When Ca on the Al site complexed with the H interstitial (Ca_Al–H_i) in Al1 N1 (C1-symmetric defect with net charge +1) is calculated with HSE06 at r²SCAN's lattice, the bond length H-N (at the defect) is 1.023 Å and the distance H···N (to the nearest acceptor that the defect's H faces) is 2.108 Å.